Computed values

Crystal	Space group	System	Theory	Bader charge of the Pb atom (defect charge +1) [e]	Bader charge of the Pb atom (defect charge 0) [e]
cubic Ga7AlAs8	F-43m	substitutional Pb on the Ga site (Pb_Ga), atomically ordered alloy, substitution at the 4a Wyckoff site, 4 neighbouring As atoms, average site–As distance 2.46 Å	DFT (r2SCAN)	0.60	0.58